Calculated properties

Task: estimate the r²SCAN+rVV10 result for Dy4ScS7 (C2/m) (remark: 4f moments left out).
Answer: net magnetization 0.00 μB/atom